Computed values

diamond cubic Si, Sn_{Si}-N_{i} complex, charge 0, spin 1/2, about Cs symmetry, nucleus: Si with 4 Si at 2.29 to 2.36 Å, 2.29 Å from the atom with the most spin, mean of 2 alike
functional: HSE06
remark: sensitive to the k-mesh; the isotropic part lacks core polarization
isotropic hyperfine constant a(²⁹Si): -14.1 MHz
²⁹Si dipolar hyperfine coupling T (A∥ = a_iso + 2T): -1.35 MHz